{"compound": "reaction Ir(acac)(CO)2* → Ir(CH3C(O)CC(CH3)O)(CO)2* + H* on Ir(111) precovered with 3.7 NH per nm²", "system": "1.61 nm² cell, acac: acetylacetonate", "method": "optB88-vdW//rev-vdW-DF2", "remark": "the same calculation in rev-vdW-DF2 missed its lab check on clean surfaces' barriers; the layer has a lower arrangement that the search missed; the barrier may be far too high, as the path may not begin at the reactant's lowest pose; the search may have missed a lower arrangement of the layer", "activation barrier from the adsorbed reactant [eV]": 1.26, "energy of the transition state relative to the gas-phase reactant [eV]": -1.41, "energy of the transition state less that on the clean surface, both relative to the gas [eV]": 0.36}